DFT-PBEsol gives K substituting for Ba (10-fold site) in Ba2V3O9 (P21) (1 in 4) an energy of substitution of 3.08 eV.